First-principles data

| Compound | Space group | Case | Functional | Remark | Result | experimental value |
|---|---|---|---|---|---|---|
| Li9Y | P4/nmm | - | r²SCAN | - | density 1.13 g/cm3; signed distance to the hull of all other phases (positive above) 17 meV per atom; energy of cohesion 1.82 eV atom⁻¹; DOS(EF) 0.53 per eV per atom | - |
| AgBaTe3Y | #63 | - | r2SCAN+rVV10 | - | formation energy from the elements -1.49 eV atom⁻¹ | - |
| KLa4NbO15Ti3 | #147 | - | r2SCAN, of the electrons alone, at long wavelengths | - | refraction index 2.335; double refraction 0.107 | - |
| Zr3C2 | R-3c | - | r²SCAN | - | formation energy from the elements -0.72 eV atom⁻¹ | - |
| rock-salt yttrium phosphide | - | - | r²SCAN | - | plasma energy ħω_p (r2SCAN) 1.69 eV; ρ(300 K) for 8 nm × 8 nm wire from r2SCAN 131.8 micro-ohm cm; electrical resistivity due to phonon scattering at 77 K, calculated with Ziman's formula and the r2SCAN functional 2.62 micro-ohm cm; temperature coefficient of the phonon-limited resistivity at 300 K in r2SCAN 0.41 % per K; r2SCAN Drude scattering time τ at 300 K 49.6 fs; resistivity anisotropy ρ_max/ρ_min (r2SCAN) 1 | - |
| AuCl (gold(I) chloride) | #141 | - | strained cells' stresses (r2SCAN+D4) | - | longitudinal elastic modulus (AMSET input) 26 GPa | - |
| Ca2GaPt2 | #71 | - | r²SCAN | - | formation energy from the elements -1.03 eV atom⁻¹ | - |
| PbCdF6 | R-3 | - | r²SCAN | - | total magnetic moment per atom 0.00 Bohr magnetons per atom | - |
| Cs2KAsO4 | Imm2 | - | r2SCAN, of the electrons alone, at long wavelengths | - | refraction index 1.602; double refraction 0.013 | - |
| As3GaSiZn | #8 | - | r2SCAN+rVV10 | - | total magnetic moment per atom 0.00 Bohr magnetons per atom | - |
| RuTi2 | #139 | - | r²SCAN | - | formation energy from the elements -0.56 eV atom⁻¹ | - |
| As2O6Pb | #162 | - | r²SCAN | - | density 6.57 g/cm3; signed distance to the hull of all other phases (positive above) -67 meV per atom; energy of cohesion 4.24 eV atom⁻¹ | density = 6.42 g/cm³ (288 K, specific gravity 15/15 C, crystalline salt) |
| BiMgNa | #36 | - | r2SCAN+rVV10, an upper bound | - | stabilisation energy of the polar phase relative to the non-polar reference -1.3 meV per atom | - |
| HfTaC2 | P4/nmm | - | r2SCAN+rVV10 | - | theoretical electronic band gap 0.00 eV | - |
| Sr2ZrSi3O10 | P-1 | - | r²SCAN | - | density 4.41 g/cm3; signed distance to the hull of all other phases (positive above) 79 meV per atom; energy of cohesion 6.48 eV atom⁻¹ | - |
| C2NaO6Sm | #148 | - | r²SCAN | 4f moments left out | total magnetic moment per atom 0.00 Bohr magnetons per atom | - |
| BaSrNF | R3m | start: r²SCAN | GW (G₀W₀@r2SCAN) | - | theoretical electronic band gap 2.84 eV | - |
| AgKTe | #129 | - | r2SCAN+rVV10 | - | frequency of the softest optical mode at the Brillouin-zone center 22 cm^-1; ω_max(Γ) with LO–TO splitting 150 cm^-1 | - |
| CKNO5 | #38 | - | PBEsol | - | total magnetic moment per atom 0.00 Bohr magnetons per atom | - |
| BaCu2Ga | P63/mmc | - | r2SCAN+rVV10 | - | average volume per atom 22.1 A^3/atom | - |
| Cl6Pb2Ra | #71 | - | r2SCAN+rVV10 | without LO-TO splitting | highest optical phonon frequency at Γ 202 cm^-1 | - |
| Ga8Mo2Ni3 | #220 | - | r2SCAN, from the Fermi surface | - | ⟨ħω_p⟩ 0.91 eV | - |
| BaCuTe3Y | #63 | - | a calculation of effective masses (r2SCAN on HSE06's structure, without spin-orbit coupling) | - | minimum directional electron effective mass 0.30 m0; maximum directional electron effective mass 0.84 m0; electron density-of-states effective mass 0.59 m0; splitting between the lowest and next conduction bands at the conduction band minimum 0.65 eV; minimum energy separation to the next conduction band for states near the CBM 0.37 eV; average hole effective mass 0.52 m0 | - |
| Cd2NbS2 | #160 | - | r2SCAN+rVV10 | - | total solar absorptance of a smooth, flat surface 45 %; plasmonic quality factor −ε1/ε2 at 633 nm 0.11; reflectance at 633 nm 42 % | - |